Computed values

Q: What does DFT-HSE06 give for a Re dopant on a Si site in 4H-SiC (4H polytype, charge +1, spin 1, on the quasi-cubic site of Si, about C3v symmetry, nucleus: Si with 4 C at 1.87 to 1.91 Å, 3.09 Å from the atom with the most spin, mean of 3 alike) (remark: the isotropic part lacks core polarization)?
A: The ²⁹Si principal hyperfine coupling constant (smallest in magnitude) is -25.2 MHz, the ²⁹Si principal hyperfine coupling constant (intermediate in magnitude) is -25.7 MHz and the ²⁹Si HF tensor principal value A_ii (largest in magnitude) is -32.3 MHz.

Task: estimate the DFT-HSE06 result for a substitutional Au atom complexed with a substitutional In atom in Si (charge +1, spin 1/2, about Cs symmetry, nucleus: Si with 4 Si at 2.33 to 2.36 Å, 6.19 Å from the atom with the most spin, mean of 2 alike) (remark: the isotropic part lacks core polarization).
Answer: ²⁹Si principal hyperfine coupling constant (smallest in magnitude) -1.79 MHz, ²⁹Si principal hyperfine coupling constant (intermediate in magnitude) -2.46 MHz and ²⁹Si HF tensor principal value A_ii (largest in magnitude) -13.8 MHz